DFT results

Task: estimate the SCAN result for ilmenite-type sodium manganese trichloride.
Answer: mean electron mass 4.45 electron masses

Q: What does mBJ give for Cd4TeSe2S in Cm?
A: The mean electron mass is 0.18 electron masses.

Task: estimate the r2SCAN+rVV10 result for MgPb2S3 in No. 71.
Answer: mean electron mass 0.26 electron masses

Task: estimate the WC result for Cs2K2CdP2 in No. 166.
Answer: mean electron mass 0.31 electron masses

Q: What does DFT-HSE06 give for a two-dimensional (2D) nanosheet of SrInBF6 in No. 1 (layer count 1)?
A: The mean electron mass is 0.64 electron masses.

Task: estimate the r2SCAN+rVV10 result for Y2Ag2S2TeSe in P1.
Answer: mean electron mass 0.43 electron masses

Q: What does DFT-r2SCAN give for LuSc3C3 in No. 9?
A: The mean electron mass is 0.21 electron masses.

Q: What does r2SCAN+rVV10 give for gallium vanadate in No. 63 (remark: doubtful)?
A: The mean electron mass is 3.29 electron masses.

Q: What does r2SCAN+D3(BJ) give for a two-dimensional (2D) nanosheet of ZrTeS4 in No. 10 (layer count 1) (remark: doubtful)?
A: The mean electron mass is 0.22 electron masses.

Task: estimate the r2SCAN+rVV10 result for K2MnCl4Br2 in I4/mmm.
Answer: mean electron mass 0.75 electron masses

Q: What does BLYP give for aluminum nitride?
A: The mean electron mass is 0.30 electron masses.

Q: What does DFT-r2SCAN give for Mg3SnSe4 in No. 121 (remark: doubtful)?
A: The mean electron mass is 0.58 electron masses.

Q: What does BEEF-vdW give for Sr6S5Se in No. 12 (remark: doubtful)?
A: The mean electron mass is 0.43 electron masses.

Task: estimate the TASK result for Sn2PbGeSeTe3 in No. 6.
Answer: mean electron mass 0.15 electron masses

Task: estimate the rVV10 result for nickel chloride in No. 186.
Answer: mean electron mass 1.24 electron masses

Q: What does DFT-PBEsol give for Ag2PdSnF8 in P-1 (remark: doubtful)?
A: The mean electron mass is 3.17 electron masses.

Q: What does DFT-HSE06 give for AsNO in No. 9?
A: The mean electron mass is 0.50 electron masses.

Task: estimate the DFT-r2SCAN result for Li4SrAs2 in No. 166.
Answer: mean electron mass 0.41 electron masses

Task: estimate the DFT (LDA) result for YAgOSe in No. 166.
Answer: mean electron mass 0.28 electron masses

Q: What does DFT-PBEsol give for MgCdZn2S4 in I-42m?
A: The mean electron mass is 0.18 electron masses.

Q: What does HISS+SOC give for SnZnHg2S4 in No. 111?
A: The mean electron mass is 0.37 electron masses.

Task: estimate the DFT-PBEsol result for Lu6In2S7O5 in No. 1.
Answer: mean electron mass 0.48 electron masses

Task: estimate the DFT-PBEsol result for MgMnF4 in No. 15.
Answer: mean electron mass 0.50 electron masses

Task: estimate the rVV10 result for ordered BiSbS1.5Se1.5 in No. 26.
Answer: mean electron mass 0.39 electron masses

Task: estimate the rVV10 result for a two-dimensional (2D) nanosheet of zirconium disulfide in No. 166 (3 monolayers).
Answer: mean electron mass 0.50 electron masses

Task: estimate the rVV10 result for antimony trisulfide in No. 11 (remark: doubtful).
Answer: mean electron mass 0.47 electron masses

Task: estimate the mBJ result for Sn2BiSbS5 in No. 8 (remark: doubtful: the gap is so narrow that the bands may be inverted).
Answer: mean electron mass 0.24 electron masses

Q: What does DFT-r2SCAN give for ZnAl2SiAs4 in I-42m (remark: doubtful)?
A: The mean electron mass is 0.35 electron masses.

Q: What does DFT-PBEsol give for CsRbK2Ca4Sb4 in I4mm?
A: The mean electron mass is 0.62 electron masses.

Q: What does rVV10 give for ordered GaTe0.375Se0.625 in No. 8 (remark: doubtful: the gap is so narrow that the bands may be inverted)?
A: The mean electron mass is 0.10 electron masses.

Task: estimate the r2SCAN+rVV10 result for RbSr2TaO5 in Immm.
Answer: mean electron mass 1.45 electron masses

Task: estimate the r2SCAN+D3(BJ) result for a two-dimensional (2D) nanosheet of TeSe2 in No. 5 (5 monolayers).
Answer: mean electron mass 0.23 electron masses